Simulation summary

- tetragonal Au2 Ti1 Zn1 (P4/mmm): SevenNet-l3i5 (machine-learned potential) (remark: without LO-TO splitting) top zone-centre optical mode 236 cm-1
- monoclinic Nb1 O8 Sc2 Ta1 (P2): MACE-MPA-0+D3(BJ) (machine-learned potential) (remark: without LO-TO splitting) top zone-centre optical mode 806 cm-1
- triclinic C$_{14}$N$_2$H$_6$SeS (P1): rVV10 (remark: without LO-TO splitting) top zone-centre optical mode 3130 cm-1
- Mn2Rh3Ge (P63/mmc): DFT-PBEsol (remark: not the ground state; without LO-TO splitting) top zone-centre optical mode 364 cm-1
- Sc2AlSi2 (Immm): MACE-MPA-0 (machine-learned potential) (remark: without LO-TO splitting) top zone-centre optical mode 409 cm-1
- orthorhombic Co3 Fe2 Ga1 (Cmmm): PET-OMat-S (machine-learned potential) (remark: without LO-TO splitting) top zone-centre optical mode 278 cm-1
- rhombohedral Fe1 Nb2 V3 (R$\bar{3}$m): SevenNet-0 (machine-learned potential) (remark: without LO-TO splitting) top zone-centre optical mode 276 cm-1
- rhombohedral C4 Hf1 O1 Zr7 (R3m): DFT-PBEsol (remark: without LO-TO splitting) top zone-centre optical mode 610 cm-1